First-principles data

r2SCAN gives a free-standing 0.24 nm thick (111) film of Au in Fm-3m (1 atomic layer) a N(E_F) of 0.238 states/(eV atom).
ωB97M-V//r2SCAN+rVV10 gives the reaction O-H* + SiH2(NEt2)2 → O-SiH2(NEt2)* + HNEt2 (first ligand exchange) on hydroxylated m-ZrO2(-111) with 4.5 bridging OH groups per nm² (lateral cell area of 1.33 nm²) (remark: not checked against measurements) a binding energy before reaction (negative if bound) of -2.01 eV, an E(separated products) − E(separated reactants) of -0.60 eV and an E_rxn at the most stable site found (separated products vs. separated reactants) of -1.47 eV.
rev-vdW-DF2 gives SiN adsorbed on Al-terminated RuAl(100) an adsorbate net charge from Bader charge analysis of -2.19 e, a ΔΦ_ads at an area of 1.07 nm² per adsorbate of 0.50 eV and a highest unscaled harmonic adsorbate frequency ω_max of 759 cm⁻¹.
ωB97M-V//ωB97X-D3(BJ) gives the gas-phase reaction e + RuF2(CO)2 → RuF(CO)2 + F⁺ + 2e (remark: not checked against measurements; a ground state's spin is unsure) a 0 K thermochemical limit for the reaction of 20.74 eV.
HSE06 on r2SCAN geometries gives a Ga atom (bonded to 4 O; 3.89 Å from the defect) at interstitial H (charge -1; as a hydroxyl; nearest metals Ga at 2.4 Å, Zn at 2.5 Å, Zn at 2.5 Å, In at 2.6 Å and In at 3.1 Å) in low-density amorphous structure of InGaZnO4 at 5.24 grams per cubic centimetre (remark: such values missed their lab check; a learned potential made the glass; metals trap two of the electrons, and in HSE06 such forms are almost never as stable as charge +1; includes a lasting rearrangement of the glass) a C_Q(⁷¹Ga) of -11.5 MHz.
transition-state theory on rev-vdW-DF2//r2SCAN+rVV10 gives the reaction Hf(NMe2)4 → Hf(NMe2)3* + NMe2* (Hf(NMe2)4 = tetrakis(dimethylamido)hafnium) at a full inhibitor layer of HCOOH (bound by HCOOH → CHO2* + ½ H2; 7.4 per nm²) on W(110) (clean surface) (1.48 nm² slab cell, gas phase at 10 Pa) (remark: not checked against measurements; from a constrained structure, not a true saddle; the inhibitors move aside, over an unknown barrier; with estimated vibrations) a log k (base 10, k in s⁻¹) for the surface reaction from the adsorbed state at 250 °C of -24.6.
r2SCAN predicts that the Σ3 (112)[1-10] symmetric tilt grain boundary in bcc Fe (remark: this method missed its lab check; r2SCAN probably overstates its magnetism; sensitive to the k-points) has a GBE (grain boundary energy) of 0.229 J m⁻² and a V_exc/A of 0.10 Å.
RPBE on rescaled PBEsol geometries gives the nickel impurity atom on the (111) facet of Rh in #225 (Ni adatom attached to the close-packed B-type step (triangular microfacet) of unreconstructed vicinal (332), terrace width 12.3 Å, one Ni per 8.0 Å of step) a Ni site moment, m(Ni) of 0.4 Bohr magnetons.
PBEsol on rescaled r2SCAN geometries (VASP) gives C substituting for As at the (110) antiphase boundary in GaAs in #216 (after lateral translation from the ideal structure, q = -1, ΔE = E(defect at fault) − E(defect in bulk)) (remark: not checked against measurements; the reference site may not be converged) a segregation energy at a site with 1 arsenic and 3 gallium neighbours, 1.1 Å from the fault centre of 0.075 eV and a relative energy of the site adjacent to 4 gallium atoms at a distance of 3.0 Å from the middle of the fault of -0.074 eV.
PBE0-D3(BJ) gives the gas-phase reaction BCl2(OH) → BCl(OH) + Cl (remark: not checked against measurements) a bond dissociation enthalpy, ΔH_298 of 494.6 kJ/mol and a reaction entropy ΔS_r (298 K, 1 bar) of 137 J/(mol K).
HSE06 on r2SCAN geometries predicts that a Zn atom (bonded to 5 O; 3.60 Å from the defect) at an O vacancy holding one H (charge -1; as H on metal; the missing O was bonded to 2 Ga and 1 Zn; nearest metals Zn at 1.2 Å, Ga at 1.8 Å, Ga at 2.2 Å, Zn at 3.1 Å and Zn at 3.6 Å) in amorphous multicomponent oxide with In, Ga and Zn cations in a mole ratio of 1:3:2 (remark: such values missed their lab check; a learned potential made the glass; metals trap two of the electrons, and in HSE06 such forms are almost never as stable as charge +1; includes a lasting rearrangement of the glass; the sign means little, as η is near 1) has a ⁶⁷Zn quadrupole coupling constant (C_Q) of -14.0 MHz.
HISS gives C on Si's site near the interface of nitrided SiO2 on 4H-SiC(11-20) (0.9 Å into the 4H-SiC from interface 2, at a site bonded to 1 C + 2 N + 1 O) (remark: one site in one model; the same calculation in HSE06 missed its lab check) an effective correlation energy U_eff at charge state 0 of 3.58 eV and an effective correlation energy U_eff at charge state -1 of 0.46 eV.
r2SCAN+rVV10 predicts that tetragonal (P42/nmc) HfO2 (clamped to the polar phase's (001) plane at -3% biaxial strain, in its own lowest orientation) has an ECN(Hf) of 6.5, an average first-shell bond length of Hf of 2.121 Å, an ECN(O) of 3.3 and an average first-shell bond length of O of 2.121 Å.
r2SCAN gives InGaZnO4 (R3m) with Al on 11.1% of the Zn sites (1.4×10²¹ cm⁻³) (crystal with Ga and Zn in separate layers, periodic array of neutral dopants, at the undoped r2SCAN lattice, no spin-orbit coupling) (remark: not checked against measurements) an E_F − E_C (undoped host with the same number of electrons in jellium) of 1.344 eV.
ωB97M-V//ωB97X-D3(BJ) predicts that the gas-phase dissociative ionization e⁻ + Fe(CO)4(PH3) → Fe(CO)3(PH3)⁺ + CO + 2 e⁻ (remark: not checked against measurements; far from the other functionals; the double hybrid and the other functionals disagree; a ground state's spin is unsure) has a 0 K thermochemical limit for the reaction of 7.78 eV.
r2SCAN+rVV10 gives a loss peak (mostly the O-H stretch of OH bonded to two In) in the infrared difference spectrum (after less before, reacting groups only, field normal to the surface, 20 cm-1 line width) of the step O-H* + MoO2Cl2 → O-MoO2Cl* + HCl on In2O3(111) (bixbyite, hydroxylated, 3.4 bridging OH/nm²) (A_cell = 1.8 nm²) (remark: not checked against measurements; the product may have lower forms) an IR int. loss (normalized per cell, height-matched single line) of 8.6 km/mol.